Within rev-vdW-DF2//r2SCAN+rVV10, the reaction O-H* + HfCl4 → O-HfCl3* + HCl (first ligand exchange) on dried amorphous SiO2, with strained, exposed Si and 1.4 free OH per nm² (1.45 nm² supercell) (remark: r2SCAN+rVV10 missed its lab check on barriers; a higher saddle may lie on the way; a lower path may exist; one patch of a glass that a learned potential made) is found to have an activation barrier (from the adsorbed state) of 0.79 eV, a transition-state energy (relative to the separated reactants) of -0.21 eV, a reverse barrier (from the adsorbed products) of 0.47 eV and an overall barrier (largest rise from any state to a later one, desorption included) of 0.79 eV. Within ωB97M-V//r2SCAN+rVV10, the reaction Si-H* + HfCp2Cl2 → Si-Cl* + HfH(C5H5)2Cl (HfCp2Cl2 = dichlorobis(cyclopentadienyl)hafnium) on 2×1-reconstructed Si(100) with both atoms of each dimer terminated by one H apiece (surface cell area 1.18 nm²) (remark: r2SCAN+rVV10 missed its lab check on barriers) is found to have an activation barrier (from the adsorbed state) of 1.43 eV and a transition-state energy (relative to the separated reactants) of 0.69 eV.